Computed values

Calculations on a Si atom (in C6H14NSi; bonded to N, and to O and 2 Ir of the surface) of reacted SiH3(NiPr2) (split into C6H14NSi (on Ir and O), 2 × H (on Ir) and OH (with O from the slab, with no bond to the surface)) on p(2×2)-O/Ir(111) (0.25 ML, fcc hollow) (adsorbate coverage of 0.98 per nm²) with PBEsol ΔSCF on r2SCAN+rVV10 geometries (remark: not checked against measurements; other products may be lower) yield a core-level Si 2p3/2 binding-energy shift (relative to Si bonded to 3 H and N in gaseous SiH3(NiPr2), after adding the adsorbate-free surface's work function) of -0.13 eV.

With PBEsol ΔSCF on r2SCAN+rVV10 geometries, we obtain for a Si atom (in C4H12NSi; bonded to N and 2 C, and to 2 Mo of the surface) of reacted SiMe3(NMe2) (split into C4H12NSi (on Mo) and CH3 (on Mo)) on bare Mo(110) (coverage 0.89 per nm²) (remark: not checked against measurements; other products may be lower) a core-level Si 2p3/2 binding-energy shift (relative to Si bonded to N and 3 C in gaseous SiMe3(NMe2), after adding the adsorbate-free surface's work function) of -0.77 eV.

Calculations on a Si atom (in SiH2; bonded to 2 H, and to 2 O of the surface) of reacted SiH2I2 (split into SiH2 (on O), I (on Zn) and I (on In)) on amorphous InGaZnO4 with 6.9 OH per nm² (coverage 0.86 per nm²) with HSE06 ΔSCF on r2SCAN+rVV10 geometries (remark: not checked against measurements; one small patch, and a learned potential made the glass; the surface is metastable, as it has a lower form; other products may be lower) yield a core-level Si 2p3/2 binding-energy shift (relative to Si bonded to 2 H and 2 I in gaseous SiH2I2) of -2.10 eV.

Calculations on a Si atom (bonded to 3 H and N, and to O of the surface) of intact adsorbed SiH3(NiPr2) on clean MgO(100) (adsorbate coverage of 0.71 per nm²) with PBEsol ΔSCF on r2SCAN+rVV10 geometries (remark: not checked against measurements) yield a core-level Si 2p3/2 binding-energy shift (relative to Si bonded to 3 H and N in gaseous SiH3(NiPr2)) of -1.36 eV.

With r2SCAN ΔSCF on r2SCAN+rVV10 geometries, we obtain for a Si atom (in C7H8OSi; bonded to O and C, and to 2 O of the surface) of the adsorbed product of the step O-H* + O-SiPh(OMe)2* → (O)2SiPh(OMe)* + MeOH (earlier: SiPh(OMe)3 binds at O-H and loses OMe as MeOH) on a-SiO2 (4.1 OH/nm²) (adsorbate coverage of 0.69 per nm²) (remark: not checked against measurements; one small patch, and a learned potential made the glass; the surface is metastable, as it has a lower form; the product may have lower forms) a core-level Si 2p3/2 binding-energy shift (relative to Si bonded to 3 O and C in gaseous SiPh(OMe)3) of 0.96 eV, an initial-state part of the Si 2p3/2 shift (relative to Si bonded to 3 O and C in gaseous SiPh(OMe)3) of 1.60 eV and a final-state (screening) part of the Si 2p3/2 shift (relative to Si bonded to 3 O and C in gaseous SiPh(OMe)3) of -0.64 eV.

Calculations on a Si atom (bonded to 2 N and 2 C) of intact adsorbed SiMe2(NMe2)2 on a-HfO2 (6.7 OH/nm²) (adsorbate coverage of 0.84 per nm²) with HSE06 ΔSCF on r2SCAN+rVV10 geometries (remark: not checked against measurements; one small patch, and a learned potential made the glass) yield a core-level Si 2p3/2 binding-energy shift (relative to Si bonded to 2 N and 2 C in gaseous SiMe2(NMe2)2) of -0.35 eV.

With RPBE ΔSCF on r2SCAN+rVV10 geometries, we obtain for a Si atom (in SiH; bonded to H, and to 4 W of the surface) of reacted SiH2I2 (split into SiH2 (on W) and 2 × I (on W)) on adsorbate-free W(110) (adsorbate coverage of 0.88 per nm²) (remark: not checked against measurements; other products may be lower) a core-level Si 2p3/2 binding-energy shift (relative to Si bonded to 2 H and 2 I in gaseous SiH2I2, after adding the adsorbate-free surface's work function) of -3.68 eV.

Calculations on a Si atom (bonded to N and 3 C) of intact adsorbed SiMe3(NMe2) on bare Ge(100), with buckled dimers (p(2×2)) (coverage 0.78 per nm²) with PBEsol ΔSCF on r2SCAN+rVV10 geometries (remark: not checked against measurements) yield a core-level Si 2p3/2 binding-energy shift (relative to Si bonded to N and 3 C in gaseous SiMe3(NMe2)) of 0.35 eV.

With RPBE ΔSCF on r2SCAN+rVV10 geometries, we obtain for a Si atom (bonded to 2 H, and to Ti of the surface) of intact adsorbed SiH2I2 on clean TiN(100) (adsorbate coverage of 0.86 per nm²) (remark: not checked against measurements; partly dissociated, with a bond stretched by over 18%) a core-level Si 2p3/2 binding-energy shift (relative to Si bonded to 2 H and 2 I in gaseous SiH2I2, after adding the adsorbate-free surface's work function) of -5.46 eV.

With PBEsol ΔSCF on r2SCAN+rVV10 geometries, we obtain for a Si atom (in C6H15O3Si; bonded to 3 O, and to Ru of the surface) of reacted Si(OEt)4 (split into C6H15O3Si (on Al and Ru) and C2H5O (on Al and Ru)) on clean RuAl(110) (adsorbate coverage of 1.00 per nm²) (remark: not checked against measurements; other products may be lower) a core-level Si 2p3/2 binding-energy shift (relative to Si bonded to 4 O in gaseous Si(OEt)4, after adding the adsorbate-free surface's work function) of -1.28 eV.

Calculations on a Si atom (in SiH; bonded to H, and to 3 Ru of the surface) of reacted SiH3 (split into SiH (on Ru) and 2 × H (on Ru)) on bare Ru(0001) (coverage 0.99 per nm²) with PBEsol ΔSCF on r2SCAN+rVV10 geometries (remark: not checked against measurements; other products may be lower) yield a core-level Si 2p3/2 binding-energy shift (relative to Si bonded to 4 H in gaseous SiH4, after adding the adsorbate-free surface's work function) of -2.92 eV.

With HSE06 ΔSCF on r2SCAN+rVV10 geometries, we obtain for a Si atom (bonded to H and 3 Cl, and to O of the surface) of intact adsorbed SiHCl3 on amorphous Al2O3 with 7.2 OH per nm² (coverage 0.90 per nm²) (remark: not checked against measurements; one small patch, and a learned potential made the glass; the surface is metastable, as it has a lower form; at best metastable, as a reacted form is lower; a bond of the surface opens) a core-level Si 2p3/2 binding-energy shift (relative to Si bonded to H and 3 Cl in gaseous SiHCl3) of -1.45 eV.

Calculations on a Si atom (bonded to 3 H and Cl, and to Si of the surface) of intact adsorbed SiH3Cl on clean NiSi(010) (Pnma setting, b the shortest axis) (adsorbate coverage of 0.89 per nm²) with RPBE ΔSCF on r2SCAN+rVV10 geometries (remark: not checked against measurements; the thin slab distorts; the surface is metastable, as it has a lower form; partly dissociated, with a bond stretched by over 18%; at best metastable, as a reacted form is lower) yield a core-level Si 2p3/2 binding-energy shift (relative to Si bonded to 3 H and Cl in gaseous SiH3Cl, after adding the adsorbate-free surface's work function) of -3.27 eV.

With RPBE ΔSCF on r2SCAN+rVV10 geometries, we obtain for a Si atom (bonded to 3 H, and to 2 Cu of the surface) of intact adsorbed Si2H6 on bare Cu(111) (coverage 1.14 per nm²) (remark: not checked against measurements; partly dissociated, with a bond stretched by over 18%; at best metastable, as a reacted form is lower) a core-level Si 2p3/2 binding-energy shift (relative to Si bonded to 3 H and Si in gaseous Si2H6, after adding the adsorbate-free surface's work function) of -2.13 eV.

Calculations on a Si atom (in C3H9Si; bonded to 3 C, and to O of the surface) of the adsorbed product of the step O-H* + SiMe3(NMe2) → O-SiMe3* + HNMe2 on hydroxylated bixbyite Y2O3(111), with 3.1 bridging OH per nm² (coverage 0.52 per nm²) with r2SCAN ΔSCF on r2SCAN+rVV10 geometries (remark: not checked against measurements; the product may have lower forms) yield a core-level Si 2p3/2 binding-energy shift (relative to Si bonded to N and 3 C in gaseous SiMe3(NMe2)) of -0.95 eV, an initial-state part of the Si 2p3/2 shift (relative to Si bonded to N and 3 C in gaseous SiMe3(NMe2)) of -0.09 eV and a final-state (screening) part of the Si 2p3/2 shift (relative to Si bonded to N and 3 C in gaseous SiMe3(NMe2)) of -0.86 eV.

With PBEsol ΔSCF on r2SCAN+rVV10 geometries, we obtain for a Si atom (in C6H18N3Si; bonded to 3 N, and to Ni of the surface) of reacted SiH(NMe2)3 (split into C6H18N3Si (on Al and Ni) and H (on Ni)) on clean NiAl(110) (adsorbate coverage of 1.08 per nm²) (remark: not checked against measurements; other products may be lower) a core-level Si 2p3/2 binding-energy shift (relative to Si bonded to H and 3 N in gaseous SiH(NMe2)3, after adding the adsorbate-free surface's work function) of -0.29 eV.

With HSE06 ΔSCF on r2SCAN+rVV10 geometries, we obtain for a Si atom (in SiH3; bonded to 3 H, and to N of the surface) of the adsorbed product of the step N-H* + Si2H6 → N-SiH3* + SiH4 on β-Si3N4 (0001) facet functionalized with NH2 at 6.0/nm² and NH at 6.0/nm² (adsorbate coverage of 0.67 per nm²) (remark: not checked against measurements; the product may have lower forms) a core-level Si 2p3/2 binding-energy shift (relative to Si bonded to 3 H and Si in gaseous Si2H6) of -1.38 eV.

With PBEsol ΔSCF on r2SCAN+rVV10 geometries, we obtain for a Si atom (in SiH3; bonded to 3 H, and to Si of the surface) of reacted SiH3(NEt2) (split into SiH3 (on Si) and C4H10N (on Si)) on pristine p(2×2)-reconstructed Si(100) with buckled dimers (adsorbate coverage of 0.85 per nm²) (remark: not checked against measurements; other products may be lower) a core-level Si 2p3/2 binding-energy shift (relative to Si bonded to 3 H and N in gaseous SiH3(NEt2)) of -1.57 eV.

Calculations on a Si atom (in SiH3; bonded to 3 H, and to Co and Si of the surface) of reacted SiH3Cl (split into SiH3 (on Co and Si) and Cl (on Co and Si)) on uncovered (111) face of CoSi2 with a terminal silicon–cobalt–silicon trilayer (adsorbate coverage of 0.91 per nm²) with RPBE ΔSCF on r2SCAN+rVV10 geometries (remark: not checked against measurements; other products may be lower) yield a core-level Si 2p3/2 binding-energy shift (relative to Si bonded to 3 H and Cl in gaseous SiH3Cl, after adding the adsorbate-free surface's work function) of -2.94 eV.

With HSE06 ΔSCF on r2SCAN+rVV10 geometries, we obtain for a Si atom (in Cl5Si2; bonded to 3 Cl and Si) of reacted Si2Cl6 (split into Cl5H2NSi2 (with NH2 from the slab, with no bond to the surface) and Cl (on Al)) on AlN(0001), with NH2 on three in four of the top Al atoms and NH3 on the rest (coverage 1.00 per nm²) (remark: not checked against measurements; the slab has an unscreened polarization field; other products may be lower) a core-level Si 2p3/2 binding-energy shift (relative to Si bonded to 3 Cl and Si in gaseous Si2Cl6) of -1.85 eV.

Calculations on a Si atom (bonded to 2 Cl, and to 3 Rh of the surface) of intact adsorbed SiCl2 on adsorbate-free Rh(111) (adsorbate coverage of 1.01 per nm²) with RPBE ΔSCF on r2SCAN+rVV10 geometries (remark: not checked against measurements; at best metastable, as a reacted form is lower) yield a core-level Si 2p3/2 binding-energy shift (relative to Si bonded to 2 Cl in gaseous SiCl2, after adding the adsorbate-free surface's work function) of -3.81 eV.